Simulation summary

| Formula | Case | Theory | Result |
|---|---|---|---|
| transition state for the gas-phase protolysis reaction Nb(CH3)3Cl2 + HI → Nb(CH3)2Cl2I + CH4 | on the singlet surface | ωB97X-D3(BJ) | forming H–C bond length 1.57 Å; Mayer bond order of the developing hydrogen–carbon bond 0.19 |
| transition state of the gas-phase protolysis ScCp3 + N2H4 → Sc(NH2NH)Cp2 + CpH | S = 0 pathway, step 1 of 2 | ωB97X-D3(BJ) | H-C internuclear distance for the bond formed in going from reactants to products 2.06 Å; H-C MBO (bond formed on reaction) 0.15 |
| transition state of the gas-phase protolysis TiCpCl3 + HCOOH → Ti(HCOO)Cl3 + CpH | on the singlet surface | ωB97X-D3(BJ) | forming H–C bond length 1.39 Å; Mayer bond order of the developing hydrogen–carbon bond 0.47 |
| transition state of the gas-phase reaction Hf(MeCp)2(CH3)2 + Si(OH)2(OSiH3)2 → Hf(OSi(OH)(OSiH3)2)(MeCp)2(CH3) + CH4 | singlet path; second reactant: a molecular model of a geminal silanol; surface modeled: silica | ωB97X-D3(BJ) | forming H–C bond length 1.58 Å; Mayer bond order of the developing hydrogen–carbon bond 0.28 |